According to DFT-LDA, a (101) slab of AlZnY4 (P4/mmm) (t_film = 10.1 Å) has a vacuum work function of 3.12 eV.
According to HSE06+D3(BJ), a 2D sheet of Nb2PdS4Se2 (C2/m) (thickness 1 layer) (remark: doubtful) has a vacuum work function of 5.45 eV.